Computed values

| Formula | Case | Functional | Product-state bond length of the newly formed Si–Si bond [Å] |
|---|---|---|---|
| Cl-terminated Si(001)-(2×1) with rebonded SB steps | reaction SiH4(g) + Cl* → SiH3* + HCl(g) (exchange with a surface group; the two bonds swap partners) at a surface Si atom that is rebonded to a step, lateral cell area of 4.73 nm² | r²SCAN+rVV10 | 2.35 |